Calculated properties

| formula | symmetry | functional | result |
|---|---|---|---|
| Bi₂CoGaO₆ | Cm | r²SCAN+U | distance to the next valence band of its spin 0.09 eV |
| As₄Fe | C2/c | r²SCAN | mean Bader basin volume (Fe) 11.4 Å³; mean Bader basin volume (As) 19.8 Å³ |